DFT results

HSE06 hybrid DFT predicts that a neutral scandium vacancy in Y3Sc2 [R-3m, rhombohedral] (in the yttrium-rich limit, using a cell of 35 atoms) (remark: doubtful: it includes the strain energy of another functional's geometry) has an energy of formation of 2.0 eV.

r2SCAN meta-GGA predicts that Sn substituting for Si in Sc3CuZn3Si2 [P31m] (1 in 6) has a DOS within ~0.4 eV of EF of 0.292 states/eV per atom.